formula & space group & case & theory & remark & result \\
\hline
TiMn2 & P63/mmc & - & DFT (r2SCAN) & - & density of states N(E) averaged over approximately E_F ± 0.4 eV 1.152 states/eV per atom \\
SnGeTe2 & R-3m & +0.8% biaxial strain in the (0001) plane & PET-OMat-S (machine-learned potential) & - & strain-induced change in total energy 0.790 meV per atom; ⟨σ_∥⟩ (tension positive) 0.516 GPa \\
ordered W₀.₅Mo₀.₅ & Cmmm & [001] axis strained uniaxially by -0.8% & DFT (PBE) & - & frequency of the lowest Γ-point optical mode (negative values denote imaginary frequencies) 140.7 cm^-1 \\
MoWS₂Se₂ & P6̄m2 & (0001) in-plane biaxial strain of +1% & GFN1-xTB (tight binding) & doubtful: it relaxed to a cell whose proportions differ from the given one's by over 8% & strain-induced change in total energy 2.147 meV per atom; ⟨σ_∥⟩ (tension positive) 1.863 GPa \\
Sr2HfSnO6 & P4/mmm & at 3 GPa & DFT (PBE) & - & calculated band gap 2.62 eV \\
Ga2AlP3 & I-4m2 & -1% biaxial strain in the (110) plane & DFT (PBEsol) & - & calculated E_g^dir 1.572 eV \\
Al₂Ga₂GeO₈ & C2/m & [001] axis strained uniaxially by +2.4% & DFT (PBE) & - & mean atomic volume 11.0 Å³/atom \\
Al₄Te₂SeS & P3m1 & - & PBE+D3(BJ) & - & E_f -0.48 eV per atom \\